DFT results

| crystal | space group | system | theory | remark | A_iso(²⁵Mg) [MHz] | ²⁵Mg axial hyperfine parameter b (A∥ = a + 2b) [MHz] |
|---|---|---|---|---|---|---|
| magnesia | #225 | lithium at the magnesium position (Li_Mg), charge 0, spin 1/2, about C4v symmetry, nucleus: Mg with 6 O at 2.01 to 2.21 Å, 2.21 Å from the atom with the most spin | r²SCAN on HSE06 geometries | HSE06, which gave the structure, may spread the hole too far; the isotropic part lacks core polarization | 3.61 | -0.42 |